{"formula": "Nb3Au2", "sg": "I4/mmm", "case": "Mn substituting for Au, 1 in 10", "xc": "r2SCAN meta-GGA", "remark": "doubtful", "substitutional energy [eV]": 0.61}
{"formula": "Ta2Pt9In", "sg": "P4/mmm, #123", "xc": "r2SCAN meta-GGA", "D(E) averaged from about 0.4 eV below to about 0.4 eV above EF [states/eV per atom]": 0.610}
{"formula": "Mg3Pb4Se7", "sg": "C2/m", "case": "(100) surface, 8.3 Å film", "xc": "HSE06 hybrid DFT", "average nearest-neighbor distance [angstrom]": 2.710, "film thickness (nucleus to nucleus) [angstrom]": 6.829, "smallest interatomic separation [angstrom]": 2.638}
{"formula": "MgAu3Zn4(010) slab", "sg": "C2/m, #12", "case": "5.5 Å film", "xc": "r2SCAN meta-GGA", "vacuum work function [eV]": 4.29}
{"formula": "TiV2Mn(010) slab", "sg": "Immm, #71", "case": "12.4 Å film", "xc": "r2SCAN meta-GGA", "D(E) averaged from about 0.2 eV below to about 0.2 eV above EF [states/eV per atom]": 1.075}
{"formula": "NiCu3Al3", "sg": "R3m, #160", "xc": "DFT (PBEsol)", "elastic stiffness constant C33 [GPa]": 292.7, "elastic stiffness constant C44 [GPa]": 54.17, "Poisson's ratio (Hill)": 0.319, "polycrystalline longitudinal elastic wave velocity vl [km/s]": 5.834, "speed of sound (shear waves, polycrystal) [km/s]": 3.008, "Debye temperature ΘD from the average sound velocity [K]": 430.3}
{"formula": "SrLaAgS2Te", "sg": "Cmcm, #63", "case": "neutral antisite Te on the S sublattice (Te_S), 36-atom cell, from the pure elements", "xc": "r2SCAN+SOC", "remark": "doubtful: it includes the strain energy of another functional's geometry", "E_f [eV]": 0.86}
{"formula": "EuAu2Ge2", "sg": "I4/mmm, #139", "xc": "PET-OMat-S (machine-learned potential)", "ΔHf [eV per atom]": -0.53}
{"formula": "Cu2Au6In", "sg": "Immm, #71", "xc": "SOGGA", "remark": "doubtful: the cell and its end members may not have kept one structure", "formation energy referenced to the I4/mmm phases of Cu8In and Au8In [meV atom⁻¹]": -18.65}
{"formula": "hexagonal La2O3", "sg": "P-3m1", "case": "H substituting for O (4-fold site), 1 in 27", "observed": "undoped La2O3 (P-3m1): band gap 6.0 eV (approximate)", "xc": "LC-ωPBE", "calculated maximum gap around the Fermi energy [eV]": 6.027, "highest spin magnetic moment among all atomic sites [μB]": 0.067}
{"formula": "SrAg3Ga2", "sg": "P6/mmm, #191", "xc": "HSE06 hybrid DFT", "D(E) averaged from about 0.4 eV below to about 0.4 eV above EF [states/eV per atom]": 0.389}
{"formula": "Na2CdGeO4(100) slab", "sg": "I-4, #82", "case": "10.3 Å film", "xc": "HSE06 hybrid DFT", "calculated smallest direct gap [eV]": 3.314}
{"formula": "WSnS4", "sg": "Pmmn, #59", "xc": "optB86b-vdW", "D(E) averaged from about 0.4 eV below to about 0.4 eV above EF [states/eV per atom]": 0.384}
{"formula": "PdCu2In", "sg": "P4/mmm, #123", "xc": "HSEsol", "D(E) averaged from about 0.4 eV below to about 0.4 eV above EF [states/eV per atom]": 0.290}
{"formula": "ThCrS3(001) slab", "sg": "Pnma, #62", "case": "8.8 Å film", "xc": "r2SCAN meta-GGA", "remark": "not the ground state", "valence band maximum below the vacuum level [eV]": 4.68}
{"formula": "LaRu2GeP(100) slab", "sg": "I4mm, #107", "case": "6.2 Å film", "xc": "DFT (PBEsol)", "vacuum work function [eV]": 4.06}
{"formula": "RbNa2SbO4(100) slab", "sg": "I-42m, #121", "case": "11.9 Å film", "xc": "HSE06 hybrid DFT", "calculated smallest direct gap [eV]": 4.178}
{"formula": "Ca5MnP4", "sg": "Cm", "xc": "r2SCAN meta-GGA", "remark": "not the ground state", "a [angstrom]": 16.54, "unit-cell edge length b [angstrom]": 4.092, "unit-cell edge length c [angstrom]": 7.186, "density [g/cm³]": 2.592, "average nearest-neighbor distance [angstrom]": 2.742, "lattice angle β of the conventional cell [°]": 91.94}
{"formula": "NbVNi", "sg": "Amm2", "case": "Ta substituting for V (site 1 of 3), 1 in 12", "xc": "PET-OMAD-S (machine-learned potential)", "substitutional energy [eV]": 0.61}
{"formula": "Sn5Ge7", "sg": "P2, #3", "case": "neutral Sn-site vacancy (V_Sn) (site 4 of 4), 24-atom cell, Sn-rich", "xc": "HSE06 hybrid DFT", "remark": "doubtful: it includes the strain energy of another functional's geometry", "E_f [eV]": 2.99}
{"formula": "BaMgS2(001) slab", "sg": "Pmmn, #59", "case": "9.4 Å film", "xc": "HSE06+BSE", "binding energy E_bind of the lowest momentum-direct exciton [eV]": 0.759, "excitation energy of the lowest-lying bright excitonic state [eV]": 2.470}
{"formula": "WRh2(010) slab", "sg": "Pnma, #62", "case": "4.3 Å film", "xc": "PET-OMAD-S (machine-learned potential)", "surface energy σ [J/m^2]": 2.47}
{"formula": "CaIr4Si2(001) slab", "sg": "P42/mnm, #136", "case": "3.8 Å film", "xc": "DFT (PBEsol)", "surface energy σ [J/m^2]": 2.19}
{"formula": "Mg3Cd4S6Se", "sg": "Cm, #8", "case": "Bi substitutional on S (Bi_S) (site 2 of 6), 1 in 12", "xc": "DFT-LDA", "remark": "doubtful: it includes the strain energy of another functional's geometry", "substitutional energy [eV]": 4.20}